With TASK on r2SCAN geometries, we obtain for heavily selenium-doped β-Ga$_2$O$_3$ (C2/m) with dopants occupying 4.17% of the gallium sites (1.6×10²¹ atoms/cm³) (r2SCAN cell dimensions of the dopant-free crystal, periodic neutral dopants on 4-coordinate sites with O ligands, local point group m, spin-orbit effects excluded) (remark: not checked against measurements; another form is close in energy, and other methods may prefer it) a theoretical centroid of the lowest majority-spin in-gap impurity band above the VBM of 0.70 eV, a theoretical bottom of the lowest in-gap impurity band (majority spin) above the VBM of 0.41 eV, a theoretical lowest majority-spin in-gap IB top above the VBM of 0.80 eV, a degree of filling of the lowest majority-spin impurity band in the forbidden gap of 100 %, a percentage of the lowest majority-spin impurity band in the gap residing on Se of 15 % and a share of the lowest majority-spin impurity band in the gap residing on Se's neighboring atoms of 66 %.
With LAK on r2SCAN geometries, we obtain for Zn-site-doped ZnO (P63mc, [Re]/([Re]+[Zn]) = 2.78%, N_Re = 1.2×10²¹ cm⁻³) (neutral dopant array, unrelaxed cell (undoped r2SCAN lattice), site symmetry 1, SOC off) (remark: not checked against measurements; another form is close in energy, and other methods may prefer it) a theoretical centroid of the lowest majority-spin in-gap impurity band above the VBM of 0.19 eV, a theoretical bottom of the lowest in-gap impurity band (majority spin) above the VBM of 0.17 eV, a theoretical lowest majority-spin in-gap IB top above the VBM of 0.20 eV, a degree of filling of the lowest majority-spin impurity band in the forbidden gap of 100 %, a percentage of the lowest majority-spin impurity band in the gap residing on Re of 59 % and a share of the lowest majority-spin impurity band in the gap residing on Re's neighboring atoms of 19 %.